formula; symmetry; system; theory; remark; result
LiF(100) surface; -; ligand transfer F* + Sn(CH3)4 → CH3* + SnF(CH3)3, which hands CH3 to a top Li atom (originally bonded to 5 F), 1.18 nm² cell; HSE06-D3(BJ)//r2SCAN+rVV10; "r2SCAN+rVV10 missed its lab check on barriers; a lower path may exist"; "activation barrier (from the adsorbed state) 2.85 eV; transition-state energy (relative to the separated reactants) 2.21 eV; reverse barrier (from the adsorbed products) 0.38 eV; overall barrier (largest rise from any state to a later one, desorption included) 3.07 eV"
CuAu-I ordered GaInAs₂; -; Ga vacancy adjacent to a Sn-on-In substitution, an ordered alloy, in its lowest form at each charge; HSEsol; not checked against measurements; "lowest principal value of the elastic dipole (positive if it expands the crystal) (charge -2, Fermi level at the valence band top) -8.4 eV; middle principal value of the elastic dipole (positive if it expands the crystal) (charge -2, Fermi level at the valence band top) -8.1 eV; highest principal value of the elastic dipole (positive if it expands the crystal) (charge -2, Fermi level at the valence band top) -5.4 eV"
a-In-Ga-O (cation ratio In:Ga = 3:1); -; "O atom (bonded to 3 In; 2.62 Å from the defect) at an O vacancy (charge 0; the missing O was bonded to 2 In and 2 Ga; nearest metals Ga at 1.7 Å, In at 2.3 Å, Ga at 2.4 Å, In at 2.5 Å and Ga at 3.5 Å)"; LAK on r2SCAN geometries; "such values missed their lab check; a learned potential made the glass; the structure isn't a minimum in HSE06; it may ionize in a larger cell"; quadrupole coupling C_Q of ¹⁷O 4.19 MHz
w-AlN; -; O-on-N substitution adjacent to a C-on-N substitution, charge -1, spin 1/2, about Cs symmetry, nucleus: N with 4 Al at 1.87 to 1.90 Å, 1.9 Å from the atom with the most spin, mean of 2 alike; DD-PBE0 on HSE06 geometries; this charge is never the stable one; "isotropic ¹⁴N hyperfine coupling a 30.1 MHz; axial ¹⁴N hyperfine coupling b (A∥ = a + 2b) 1.92 MHz; net spin on the atom (in its Voronoi cell) 0.052 electrons"
a-In-Zn-O (cation ratio In:Zn = 1:3); -; 54 Zn atoms, defect-free, quenched sample 7; LAK on r2SCAN geometries; "such values missed their lab check; a learned potential made the glass"; "mean size of the quadrupole coupling C_Q of ⁶⁷Zn (over all) 19.3 MHz; mean size of the quadrupole coupling C_Q of ⁶⁷Zn (over the 45 bonded to 4 O) 18.7 MHz; mean size of the quadrupole coupling C_Q of ⁶⁷Zn (over the 8 bonded to 5 O) 19.4 MHz"
α-Al₂O₃ with a hydroxylated (11̄02) facet carrying terminal OH at 4.1 nm⁻² and bridged OH at 4.1 nm⁻²; -; "C atom (in C2H5S; bonded to 3 H and C) of reacted EtSH (split into C2H5S (on Al) and H (on O)), coverage 0.82 per nm²"; r2SCAN ΔSCF on r2SCAN+rVV10 geometries; "its lab check passed, but had no case like this; other products may be lower"; core-level C 1s binding energy (from the vacuum level of the adsorbate-free surface, calibrated to one measured line) 289.80 eV
CoSi; P2₁3; randomly distributed Si vacancies, 6.2 per 100 lattice sites, or 12% of the Si sites, begun with parallel moments; LDA on PBEsol geometries; not fully relaxed; density of states at the Fermi level 0.81 states/(eV atom)
Zn_6 on hydroxylated monoclinic HfO₂(1̄11), terminal OH density 2.3 nm⁻², bridging OH density 2.3 nm⁻²; -; unreacted with the surface; r2SCAN+rVV10; "this method missed its lab check; the flat form may be barely stable, or a saddle; the flat form isn't level"; energy of the heaped or upright form less the flat-lying form -0.36 eV
monoclinic Ga₂O₃; -; Ga vacancy adjacent to a S-on-O substitution, on the Ga site with 4 O neighbours at a mean 1.84 Å and the O site with 3 Ga neighbours at a mean 1.91 Å, net spin 1 μB at charge -2 and 0 μB at charge -3; r2SCAN; "one charge is never the lowest (negative U); the host also self-traps holes; such energies were too low in their lab check"; vertical emission energy if radiative (hole capture at charge -3) 1.30 eV
substitutional La on the Zr site with a paired O vacancy at the 180° domain boundary on the (010) plane in polar Pca2₁ ZrO₂; -; with the tetragonal pattern kept and the polar layers in register, charge +1, defect at (0, 0, 0) and (0.25, -0.25, -0.25) of the non-polar parent's cell, 3-fold O site, one defect per 54 Å² of wall, wall moving with oxygen staying in its cation tetrahedron; LDA on r2SCAN+rVV10 geometries; "not checked against measurements; may be far too low, as this method favours a form midway through the step"; barrier for the same area of wall without the defect 0.174 eV
F/Si₀.₅Ge₀.₅(100)-(2×1) at a coverage of one F on each dimer atom; -; etch step (*Ge)(*GeF)(*Si)SiF + H(g) → (*Ge)(*GeF)SiHF + *Si• (H• breaking the Si-Si back bond), at a site with one Si that starts bonded to F at 1.59, Si at 2.35, Ge at 2.39 and Ge at 2.47 Å, whose 2.35 Å bond breaks, 1.22 nm² cell; r2SCAN+rVV10; one random arrangement of the alloy; length of the new Si-H bond in the product 1.48 Å
α-cristobalite SiO₂(101) with 4.9 Q³ silanols/nm²; -; "Cl atom (in Cl3V; bonded to V) of the adsorbed product of the step O-H* + VCl4 → O-VCl3* + HCl, coverage 0.61 per nm²"; r2SCAN ΔSCF on r2SCAN+rVV10 geometries; "not checked against measurements; the product may have lower forms"; "core-level Cl 2p3/2 binding-energy shift (relative to Cl bonded to H in gaseous HCl) -3.22 eV; initial-state part of the Cl 2p3/2 shift (relative to Cl bonded to H in gaseous HCl) -0.74 eV; final-state (screening) part of the Cl 2p3/2 shift (relative to Cl bonded to H in gaseous HCl) -2.48 eV"
a-Ga-Zn-O (cation ratio Ga:Zn = 1:2); -; "O atom (neighbours Ga at 1.93 Å (which has 4 O), Ga at 1.97 Å (4 O), Zn at 2.05 Å (4 O), Ga at 2.08 Å (4 O); 2.69 Å from the defect) at an O vacancy (charge +2; the missing O was bonded to 2 Ga and 2 Zn; nearest metals Ga at 2.1 Å, Zn at 2.4 Å, Zn at 2.8 Å, Ga at 3.0 Å and Zn at 3.4 Å)"; LAK with a full core hole on r2SCAN geometries; "such values missed their lab check; a learned potential made the glass; includes a lasting rearrangement of the glass"; "shift of the onset of the O K-edge absorption (relative to the same atom without the defect) -0.26 eV; shift of the centroid of the O K-edge absorption (relative to the same atom without the defect) -0.31 eV"
complex of MoH₃Cl₂ with AlH₂Cl formed when MoH₂Cl₃ and AlH₃ exchange ligands in the gas phase; -; doublet; ωB97X-V; -; "Al-Cl distance (bond that the reaction forms) 2.10 Å; Al-Cl Mayer bond order (bond that the reaction forms) 1.18"
In on the P site near the interface of Al₂O₃ on In-terminated InP(001); -; 7.8 Å into the InP from interface 2, the lower cation-terminated (001) face of InP against Al2O3, at a site bonded to 4 In; HSE06; one site in one model; "net spin moment (charge state +3) 1 μB; length of the In atom's shortest bond, to P (charge state +3) 2.866 Å; intrinsic atomic orbital (IAO) charge of the In atom (charge state +3) 0.19 e; largest Hirshfeld spin of one atom, on In (charge state +3) 0.26 μB"
Zr_Ir defect 3.5 Å beneath the Si-terminated (011) surface of IrSi; -; axes b < a < c; rev-vdW-DF2; a whole plane shifted sideways, so it may depend on the slab's size; "height of Zr above the clean surface's top atoms -3.28 Å; displacement of Zr from the lattice site 0.32 Å; distance from Zr to the nearest Si 2.65 Å; distance from Zr to the nearest Ir 2.70 Å; Bader charge of Zr 1.52 e; largest displacement of a host atom 0.50 Å"
one Sc atom on free-standing monolayer 1H-MoTe2 with two Te vacancies, one in each face and as close as they can be; -; -; r2SCAN+rVV10; this method missed its lab check; "energy relative to the free atom (at the transition state for passing through) -3.77 eV; energy relative to bulk Sc (at the transition state for passing through) 0.42 eV; energy relative to an adatom on the pristine sheet (at the transition state for passing through) -1.92 eV"
Hf₀.₅Zr₀.₅O₂ (polar orthorhombic Pca2₁) doped with Ba on 3.12% of the cation sublattice and charge-balanced by vacancies on 1.56% of O sites; -; clamped to the polar phase's (001) plane at +3% biaxial strain, in its own lowest orientation, one quasi-random Zr16Hf15BaO63 cell; r2SCAN; not checked against measurements; "shortest edge of the pseudocubic cell 4.999 Å; middle edge of the pseudocubic cell 5.206 Å; longest edge of the pseudocubic cell 5.447 Å"
a-In-Ga-O (cation ratio In:Ga = 1:5); -; "O atom (bonded to 3 Ga; 2.27 Å from the defect) at an O vacancy with one H 2.9 Å away (charge -1; as H on metal; the missing O was bonded to 4 Ga; the metals nearest to the vacant site are Ga at 1.4 Å, Ga at 1.5 Å, Ga at 2.4 Å, Ga at 3.5 Å and Ga at 3.8 Å)"; r2SCAN; "not checked against measurements; a learned potential made the glass; metals trap two of the electrons, and in HSE06 such forms are almost never as stable as charge +1; without the cell's charged background, about 0.2 eV higher per unit of positive charge; with the core hole its sign may differ"; "initial-state O 1s binding-energy shift (relative to its element's mean in the defect-free film) -0.18 eV; initial-state O 1s binding-energy shift (relative to the same atom without the defect) -0.70 eV"
Os; P63/mmc; Sc migration by the vacancy mechanism, on Os's site, paired with a vacancy of Os; r2SCAN; -; "Bader charge of Sc (in the lowest state) 1.56 e; magnetic moment of Sc (in the lowest state) 0 μB; relaxation volume (in the lowest state) 0.2 Å³; shortest Sc-Os distance (in the lowest state) 2.67 Å"
C; Fd3̄m; C interstitial adjacent to a substitutional Ge impurity, in its lowest form at each charge; HSE06; the spin is unsure; "lowest principal value of the elastic dipole (positive if it expands the crystal) (charge 0) 43.5 eV; middle principal value of the elastic dipole (positive if it expands the crystal) (charge 0) 48.6 eV; highest principal value of the elastic dipole (positive if it expands the crystal) (charge 0) 93.7 eV"
bare (0001)-oriented β-Si₃N₄ surface; -; "surface N atom (bonded to 2 Si, and to C of the adsorbate; 0.2 Å below the adsorbate-free surface's top heavy atom) beside intact adsorbed HCOOH, coverage 0.67 per nm²"; r2SCAN ΔSCF on r2SCAN+rVV10 geometries; "its lab check passed, but had no case like this; the surface is metastable, as it has a lower form; at best metastable, as a reacted form is lower"; "core-level N 1s binding energy (from the vacuum level of the adsorbate-free surface, calibrated to one measured line) 403.89 eV; core-level N 1s binding-energy shift (relative to the substrate's own line) 1.26 eV; initial-state part of the N 1s shift (relative to the substrate's own line) 1.23 eV; final-state (screening) part of the N 1s shift (relative to the substrate's own line) 0.03 eV"
gaseous TeOCl2; -; name: dichlorooxotellurium; binary-encounter-Bethe (BEB) theory on Hartree-Fock orbitals with an ωB97M-V threshold; this method missed its lab check; peak total electron-impact ionization cross section 11.1 Å²
amorphous Si₂N₂O surface bearing 1.7 NH₂ groups, 3.4 OH groups and 3.4 NH groups per square nanometer; -; etch step (*N)(*O)2Si(NH2) + HF(g) + HF(g) → (*N)(*O)SiF(NH2) + *OH + HF(g) (HF breaking the Si-O back bond, with a second HF as the proton's relay), at the Si that starts bonded to O at 1.63, O at 1.64, N at 1.71 and N at 1.72 Å, whose 1.63 Å bond breaks, 1.18 nm² cell; r2SCAN+rVV10; "its edge-sharing tetrahedra may be unusually reactive; one patch of a glass that a learned potential made; one site of one small amorphous model; the surface is metastable, as it has a lower form"; "length of the new Si-F bond in the product 1.60 Å; length of the new O-H bond in the product 0.97 Å"